First-principles data

We ran r²SCAN50 on a substitutional vanadium impurity at the zinc site in ilmenite-type zinc metatitanate (R-3) (with 12.5% vanadium) (remark: doubtful) and found that its calculated widest gap in the density of states around E<sub>F</sub> is 5.811 eV. As measured, undoped ZnTiO3 (R-3) has a band gap of 3.1 eV.

We ran LDA on the intermetallic IrRhCoAl<sub>3</sub>(110) surface (P4mm) (slab thickness = 6.2 Å) and found that its near-Fermi-level density of states (DOS, window half-width ≈ 0.2 eV) is 0.683 states/eV per atom and its max. atomic spin moment m<sub>s</sub> is 0.000 μ_B.

We ran rev-vdW-DF2 on a substitutional tin impurity at the aluminum site (Sn<sub>Al</sub>) in intermetallic Pt<sub>3</sub>Al (Pm-3m) (site fraction 1/8) and found that its near-Fermi-level density of states (DOS, window half-width ≈ 0.4 eV) is 0.556 states/eV per atom.

We ran PBEsol on a substitutional mercury impurity at the zinc site (Hg<sub>Zn</sub>) in intermetallic CaZnIn<sub>5</sub> (P4/mmm) (site fraction 1/4) and found that its near-Fermi-level density of states (DOS, window half-width ≈ 0.4 eV) is 0.416 states/eV per atom.

We ran r²SCAN on a (110) film of Pd2Au8Ag (about 8 Å thick (on the ordered crystal's own axes), with Cu for the outermost Au) and found that its E<sub>vac</sub> − E<sub>F</sub> is 4.85 eV.

When a substitutional antimony impurity at the arsenic site (Sb<sub>As</sub>) (site 1 of 3) in AgAs<sub>3</sub>Ge<sub>2</sub> (Cc) (site fraction 1/18) is calculated with HISS, the calculated energy gap between occupied and unoccupied states is 0.093 eV.

When intermetallic V<sub>2</sub>Co<sub>2</sub>PtNi<sub>3</sub> (I4mm) is calculated with PBEsol, the near-Fermi-level density of states (DOS, window half-width ≈ 0.4 eV) is 1.213 states/eV per atom, the spin polarization P close to the Fermi level is -35.26 % and the max. atomic spin moment m<sub>s</sub> is 1.702 μ_B.

When the (001) face of thallium astatide (TlAt) (Fm-3m) (slab thickness = 14.0 Å) is calculated with r²SCAN+rVV10+SOC, the ionisation energy is 4.79 eV.

When strontium molybdate (SrMoO<sub>4</sub>) (I4<sub>1</sub>/amd) is calculated with r²SCAN, the formation energy is -2.77 eV/atom. Experimentally, SrMoO4 (tetragonal, I41/a) has a formation enthalpy of -1559 kJ/mol.

We ran r²SCAN on a neutral H vacancy (12-fold site) in Eu2H3Cl (P-3m1) (24-atom cell) and found that its total spin magnetic moment of the cell is 56.94 μ_B and its max. atomic spin moment m<sub>s</sub> is 6.778 μ_B.

When intermetallic MgZr<sub>5</sub>ScSn (Amm2) is calculated with r²SCAN, the bulk modulus K is 88 GPa.

When a neutral vacancy on the oxygen sublattice (V<sub>O</sub>) (site 4 of 9) in YAM (Y<sub>4</sub>Al<sub>2</sub>O<sub>9</sub>) (P2<sub>1</sub>/c) (60-atom host supercell) is calculated with WC (remark: doubtful), the calculated widest gap in the density of states around E<sub>F</sub> is 2.254 eV.

We ran PBEsol on a neutral indium-on-aluminum antisite defect (In<sub>Al</sub>) in Sc<sub>3</sub>InAl<sub>2</sub>N<sub>6</sub> (scandium indium aluminum nitride) (P-3m1) (relative to the pure elements, supercell of 48 atoms) and found that its E<sub>form</sub> is 3.37 eV.

We ran r²SCAN+rVV10 on a substitutional cobalt impurity at the germanium site (Co<sub>Ge</sub>) in L12 Fe<sub>3</sub>Ge (site fraction 1/8) and found that its ΔE<sub>sub</sub> is 0.82 eV.

We ran r²SCAN on the intermetallic NiAu<sub>2</sub>Sn<sub>4</sub>(110) surface (C2/m) (slab thickness = 7.7 Å) and found that its near-Fermi-level density of states (DOS, window half-width ≈ 0.2 eV) is 0.454 states/eV per atom.

When a neutral vacancy on the titanium sublattice (V<sub>Ti</sub>) (site 2 of 3) in H<sub>2</sub>O<sub>13</sub>Ti<sub>6</sub> (C2/m) (42-atom host supercell) is calculated with LDA (remark: doubtful: the moment doesn't fit the electron count, so bands are partly filled on this k-mesh), the calculated widest gap in the density of states around E<sub>F</sub> is 2.014 eV and the calculated energy gap between occupied and unoccupied states is 0.000 eV.

When a substitutional bismuth impurity at the antimony site (Bi<sub>Sb</sub>) (next to 3 Ca, 1 Hf and 2 Zr) in ordered CaHf<sub>0.5</sub>Zr<sub>0.5</sub>Sb<sub>2</sub> (P2/m) (site fraction 1/16) is calculated with r²SCAN, the near-Fermi-level density of states (DOS, window half-width ≈ 0.4 eV) is 0.211 states/eV per atom.

We ran GAM on a substitutional ruthenium impurity at the rhodium site (Ru<sub>Rh</sub>) in A15 Cr<sub>3</sub>Rh (site fraction 1/8) and found that its near-Fermi-level density of states (DOS, window half-width ≈ 0.4 eV) is 1.465 states/eV per atom.

We ran M05-2X on a substitutional titanium impurity at the barium site (Ti<sub>Ba</sub>) (9-fold site) in orthorhombic barium disilicide (site fraction 1/8) and found that its calculated widest gap in the density of states around E<sub>F</sub> is 3.008 eV, its calculated energy gap between occupied and unoccupied states is 3.008 eV, its total spin magnetic moment of the cell is 2 μ_B and its max. atomic spin moment m<sub>s</sub> is 1.659 μ_B. When undoped BaSi2 (orthorhombic, BaSi2 type, Pnma) is measured, the band gap is 1.3 eV (300 K, indirect; one of two listed values).

We ran HSE06+D3(BJ) on a neutral I vacancy (site 2 of 2) in ThOI2 (R3m) (28-atom cell) and found that its calculated widest gap in the density of states around E<sub>F</sub> is 2.178 eV and its max. atomic spin moment m<sub>s</sub> is 0.044 μ_B.

We ran PBEsol on intermetallic Pd<sub>2</sub>CuSn<sub>4</sub> (C2/m) and found that its calculated band-gap energy is 0.00 eV.

We ran LDA on Cl<sub>3</sub>Li<sub>6</sub>N (P-3m1) and found that its calculated widest gap in the density of states around E<sub>F</sub> is 1.974 eV and its calculated energy gap between occupied and unoccupied states is 1.974 eV.

When Ru4NiAl5 (P4/mmm) is calculated with PBEsol (remark: without LO-TO splitting), the highest phonon wavenumber at q = 0 (without LO–TO splitting) is 363 cm-1.

We ran PBEsol on a substitutional selenium impurity at the phosphorus site (Se<sub>P</sub>) (site 1 of 2) in ordered GaP<sub>0.5</sub>As<sub>0.5</sub> (P3m1) (site fraction 1/8) and found that its calculated widest gap in the density of states around E<sub>F</sub> is 0.406 eV and its calculated energy gap between occupied and unoccupied states is 0.000 eV. As measured, undoped GaP0.5As0.5 (alloy, F-43m) has a band gap of 2.05 eV.

When NbRh<sub>5</sub>Si (niobium rhodium silicide) (P4/mmm) is calculated with SOGGA, the near-Fermi-level density of states (DOS, window half-width ≈ 0.4 eV) is 0.749 states/eV per atom.

When Zr2Ta2Se7S (P3m1) (far pair) is calculated with r²SCAN+D3(BJ), the lattice constant a is 7.239 angstrom, the lattice constant c is 12.34 angstrom and the shortest S–S distance is 6.128 angstrom.

When the (100) face of Cs<sub>2</sub>NiBr<sub>5</sub> (cesium nickel bromide) (I4mm) (slab thickness = 7.5 Å) is calculated with HISS, the magnetization M is 0.12 μ_B/atom.

When the (101) face of Ta<sub>4</sub>CoP (tantalum cobalt phosphide) (P4/mcc) (slab thickness = 7.7 Å) is calculated with HSE06, the near-Fermi-level density of states (DOS, window half-width ≈ 0.2 eV) is 0.550 states/eV per atom.

We ran PBEsol on intermetallic Ba<sub>2</sub>PtNi (R3m) and found that its near-Fermi-level density of states (DOS, window half-width ≈ 0.2 eV) is 0.901 states/eV per atom, its mean carrier speed at the Fermi energy is 2.101 10⁵ m/s, its spin polarization P close to the Fermi level is -5.11 % and its max. atomic spin moment m<sub>s</sub> is 0.124 μ_B.

When the (11-20) face of Mo<sub>2</sub>GaB (molybdenum gallium boride) (P6<sub>3</sub>/mmc) (slab thickness = 4.6 Å) is calculated with PBEsol (remark: doubtful: the cell isn't fully relaxed), the γ<sub>surf</sub> is 2.94 J m⁻².

We ran PBEsol on Ni substituting for Pd (next to 2 Pd, 6 Ru and 4 Ta) in Ta2Ru3Pd3 (Pmmm) (1 in 12) and found that its ΔE<sub>sub</sub> is 0.17 eV.

When a substitutional germanium impurity at the carbon site (Ge<sub>C</sub>) (site 3 of 5) in C<sub>5</sub>Nb<sub>2</sub>Si<sub>3</sub> (P3m1) (site fraction 1/20) is calculated with BEEF-vdW, the near-Fermi-level density of states (DOS, window half-width ≈ 0.4 eV) is 0.349 states/eV per atom.